Computed values

| compound | symmetry | system | method | remark | result |
|---|---|---|---|---|---|
| SrAgLiSi2 | I-4m2 | - | DFT (PBEsol) | - | stiffness matrix element C33 111.8 GPa; stiffness matrix element C44 50.97 GPa; unscreened plasma energy averaged over polarisation directions 4.722 eV; unscreened plasma energy in the basal plane 4.425 eV; Drude plasma energy ħω_p along the c axis 5.266 eV; product of resistivity and electron mean free path, averaged over directions 15.69 10⁻¹⁶ Ω m² |
| HfN2W2 | Immm | - | r2SCAN meta-GGA | - | theoretical density 15.95 g/cm³; ⟨dNN⟩ 2.191 angstrom; cell length a 3.009 angstrom; cell parameter along the b axis 4.313 angstrom; cell length c 9.213 angstrom; mean W-site bond distance (CN = 4) 2.189 angstrom |
| FeHf2Mn3 | R-3m | +2% uniaxial strain along [0001] | r2SCAN meta-GGA | doubtful | σ (uniaxial, tension positive) 4.526 GPa |
| BaC2 | C2/c | - | DFT (PBEsol) | - | atomic volume 22.5 Å^3/atom |
| Ca2O6PtTi | I4/m | - | DFT (PBEsol) | - | atomic volume 11.3 Å^3/atom |
| CN2VW2 | C2 | at 15 GPa | PBEsol+DMFT | - | computed E_gap 0.00 eV |
| Ir2Rh | P-3m1 | - | r2SCAN+rVV10 | - | atomic volume 13.9 Å^3/atom |
| LiBeBi | P63mc | - | r2SCAN+D3(BJ) | - | atomic volume 18.0 Å^3/atom |
| Au3KS2 | P-3m1 | - | DFT (PBEsol) | - | atomic volume 25.6 Å^3/atom |
| Ag2ZnTiS2Te2 | Fmm2 | - | r2SCAN meta-GGA | - | formation energy per atom -0.59 eV atom⁻¹ |
| ordered Ge0.375Si0.625 | R3m | +0.8% uniaxial strain along [0001] | Tersoff (force field) | without LO-TO splitting | highest-frequency Γ mode without LO–TO splitting 511 cm-1 |
| GaHI | Immm | - | PBEsol+SOC | - | computed E_gap 1.78 eV |